Within MACE-MPA-0 (machine-learned potential), InAlO3 (space group I4/mcm, tetragonal) is found to have a ΔE_f of -2.25 eV per atom.
Within PBE+U, Eu3ReC7 (space group Cmcm, orthorhombic) is found to have a ΔE_f of 0.36 eV per atom.
Mo2Cr21B6 (space group Fm-3m, cubic) was studied in PBE, where its ΔE_f equals -0.14 eV per atom.
Within PBEsol, HfZrTi2S8 (space group Pmm2, orthorhombic) is found to have a ΔE_f of -1.13 eV per atom.
Within r2SCAN, Nb4FeSi (space group P4/mcc, tetragonal) (remark: doubtful: it includes the strain energy of another functional's geometry) is found to have a ΔE_f of -0.23 eV per atom.
Within r2SCAN, AuInBr4 (space group C2/m, monoclinic) (remark: doubtful: it includes the strain energy of another functional's geometry) is found to have a ΔE_f of -0.73 eV per atom.
cubic MoO3 was studied in PBE (remark: doubtful), where its ΔE_f equals -1.83 eV per atom. As measured, MoO3 (Pnma) has a formation enthalpy of -180 kcal/mol.
Within LAK, CoPtF4 (space group Cmmm) (remark: doubtful: it includes the strain energy of another functional's geometry) is found to have a ΔE_f of -1.62 eV per atom.
Within PBEsol, Ge3C5 (space group P-43m, cubic) is found to have a ΔE_f of 0.68 eV per atom.
Al5Sb3As2 (space group I-4m2, tetragonal) was studied in PBEsol, where its ΔE_f equals -0.21 eV per atom.
Y3Sc2AlN6 (space group Cm, monoclinic) was studied in PET-MAD-S 1.6 (machine-learned potential), where its ΔE_f equals -1.85 eV per atom.
CaNTe3 (space group R-3, rhombohedral) was studied in r2SCAN+D3(BJ)-ATM (remark: doubtful: it includes the strain energy of another functional's geometry), where its ΔE_f equals -0.19 eV per atom.
Within PBE+rVV10L, TiVO3 (space group R3c, rhombohedral) (remark: doubtful: it includes the strain energy of another functional's geometry) is found to have a ΔE_f of -2.72 eV per atom.
ScBa2BiO6 (space group Fm-3m, cubic) (ordered P4/mmm structure with 100% unlike-atom pairs) was studied in PBEsol, where its ΔE_f equals -2.49 eV per atom.
CaNi2Ge2 (space group I4/mmm, tetragonal) was studied in PBE (remark: doubtful: it includes the strain energy of another functional's geometry), where its ΔE_f equals -0.51 eV per atom.
Within PBE+U, Na3LiNi4F12 (space group Pm, monoclinic) is found to have a ΔE_f of -2.63 eV per atom.
Within PBE+D3(BJ), Li2InSb (space group P4/mmm, tetragonal) is found to have a ΔE_f of -0.37 eV per atom.
TaSbS5 (space group Amm2, orthorhombic) was studied in r2SCAN (remark: doubtful: it includes the strain energy of another functional's geometry), where its ΔE_f equals -0.27 eV per atom.
LaYSb2 (space group P4/mmm, tetragonal) was studied in LDA, where its ΔE_f equals -1.24 eV per atom.
Ta2WMo2C5 (space group P3m1, trigonal) was studied in PET-OMAD-S (machine-learned potential), where its ΔE_f equals -0.26 eV per atom.
Within PBE+U, Ca3FeO4F (space group I4/mcm, tetragonal) is found to have a ΔE_f of -2.97 eV per atom.
Na4Ca2CS2 (space group P4/mmm, tetragonal) was studied in PBE, where its ΔE_f equals -0.25 eV per atom.
Within PBE, L21 LuAu2In is found to have a ΔE_f of -0.66 eV per atom.
Cu2GaBTe4 (space group I-4, tetragonal) was studied in PBEsol, where its ΔE_f equals -0.01 eV per atom.